Computed values

| Crystal | Symmetry | Method | Result |
|---|---|---|---|
| SrMgZn11 | C2/m | DFT-r2SCAN | Re(ε) at 633 nm -26; dielectric loss factor ε″ at 633 nm wavelength 32 |
| C11H9AgCl4N2O2 | P2_1 | r2SCAN+rVV10 | N 2p electron count per atom (filled states) 3.0; occupied N 2p band centre relative to the VBM -6.72 eV; H 1s electron count per atom (filled states) 0.6; occupied H 1s band centre relative to the VBM -5.92 eV; Cl 3p electron count per atom (filled states) 5.0; occupied Cl 3p band centre relative to the VBM -4.54 eV |
| LaMn4Ge6 | Cm | DFT-r2SCAN | net spin moment 0.64 μB/atom |
| Y3PdO6 | R-3 | DFT-r2SCAN | B/G ratio 2.78; longitudinal speed of sound 6.30 km s⁻¹; transverse sound velocity 3.11 km s⁻¹; vm 3.49 km s⁻¹; Debye characteristic temperature 429 K; minimum lattice thermal conductivity 1.2 W/m·K |
| CuIrF6 | P-1 | r2SCAN shifted to the HSE06 gap | refractive index in the long-wavelength limit 2.21; high-frequency dielectric constant 4.88; real part of the complex refractive index at 589 nm 3.48; long-wavelength birefringence 0.276; birefringence value (Δn) at λ = 589 nm 1.645; direct optical absorption onset E_onset at 1 μm⁻¹ 2.11 eV |
| CaLaPdSi2 | C2/m | DFT-r2SCAN | imaginary dielectric function ε2 (interband only) at 3 eV 9.5; imaginary dielectric function ε2 (interband only) at 5 eV 7.4 |
| Be4B | P4/nmm | DFT-r2SCAN | stiffness matrix element C11 385 GPa; stiffness matrix element C12 -16.5 GPa; stiffness matrix element C13 50.4 GPa; stiffness matrix element C33 326 GPa; stiffness matrix element C44 182 GPa; stiffness matrix element C66 117 GPa |
| BaSr2WO6 | P2_1/c | DFT-r2SCAN | shear elastic modulus 44.9 GPa; Young's modulus of elasticity 117 GPa; ν 0.31; mass per unit volume 6.27 g/cc; bulk modulus −V(∂P/∂V) 99.2 GPa; universal elastic anisotropy (AU) 0.33 |